## SrNi<sub>2</sub>In<sub>2</sub> [C2/m, #12], (110)-oriented surface, 11.4 Å thick film
HISS results
remark: doubtful: it includes the strain energy of another functional's geometry
γ<sub>surf</sub>: 0.96 J m-2

## Ti<sub>2</sub>NiAs [P2<sub>1</sub>/m, #11], (100)-oriented surface, 9.3 Å thick film
DFT (LDA) results
remark: doubtful: it includes the strain energy of another functional's geometry
γ<sub>surf</sub>: 1.96 J m-2

## Mn<sub>2</sub>AuC [R-3m, #166], (11-20)-oriented surface, 4.3 Å thick film
DFT (r2SCAN) results
remark: doubtful
γ<sub>surf</sub>: 1.80 J m-2

## Mg<sub>2</sub>CdZn<sub>2</sub>Se<sub>5</sub> [Imm2, #44], (100)-oriented surface, 4.1 Å thick film
DFT-PBEsol results
γ<sub>surf</sub>: 0.36 J m-2

## CaAg<sub>2</sub>Sn [Pmmn, #59], (001)-oriented surface, 10.6 Å thick film
DFT-PBEsol results
γ<sub>surf</sub>: 0.70 J m-2

## IrPTe [Pmn21], (010) surface, 9.8 Å film
hybrid DFT (HSE06) results
remark: doubtful: it includes the strain energy of another functional's geometry
γ<sub>surf</sub>: 1.40 J m-2

## YIr<sub>2</sub>P<sub>2</sub> [P4/nmm, #129], (100)-oriented surface, 6.1 Å thick film
hybrid DFT (HSE06) results
remark: doubtful: it includes the strain energy of another functional's geometry
γ<sub>surf</sub>: 1.47 J m-2

## K<sub>2</sub>CuVS<sub>4</sub> [Fddd, #70], (100)-oriented surface, 6.7 Å thick film
SevenNet-l3i5 (machine-learned potential) results
γ<sub>surf</sub>: 0.75 J m-2

## NbW [Fd-3m, #227], (111)-oriented surface, 7.4 Å thick film
HISS results
remark: doubtful: it includes the strain energy of another functional's geometry
γ<sub>surf</sub>: 3.52 J m-2

## ditantalum nitride [P-31m, #162], (10-11)-oriented surface, 10.0 Å thick film
vdW-DF-cx results
remark: doubtful: it includes the strain energy of another functional's geometry
γ<sub>surf</sub>: 3.49 J m-2

## RuIr<sub>4</sub> [R-3m, #166], (10-11)-oriented surface, 9.3 Å thick film
r2SCAN+SOC results
remark: doubtful: it includes the strain energy of another functional's geometry
γ<sub>surf</sub>: 3.06 J m-2

## RbK2PtO4 [I-4m2], (100) surface, 9.5 Å film
r2SCAN+D3(BJ)-ATM results
remark: doubtful: it includes the strain energy of another functional's geometry
γ<sub>surf</sub>: 0.68 J m-2

## ordered Ge<sub>2.5</sub>Si<sub>1.5</sub>C [Imm2, #44], (010)-oriented surface, 7.3 Å thick film
HISS results
remark: doubtful: it includes the strain energy of another functional's geometry
γ<sub>surf</sub>: 1.19 J m-2

## Hf<sub>2</sub>CuZn<sub>6</sub> [P-3m1, #164], (0001)-oriented surface, 11.1 Å thick film
DFT (r2SCAN) results
γ<sub>surf</sub>: 1.29 J m-2

## Au<sub>2</sub>In<sub>3</sub> [P6<sub>3</sub>/mmc, #194], (0001)-oriented surface, 6.6 Å thick film
DFT-PBEsol results
γ<sub>surf</sub>: 0.65 J m-2

## CaNiAgGe [P4/nmm], (100) surface, 7.9 Å film
DFT (LDA) results
remark: doubtful: it includes the strain energy of another functional's geometry
γ<sub>surf</sub>: 0.87 J m-2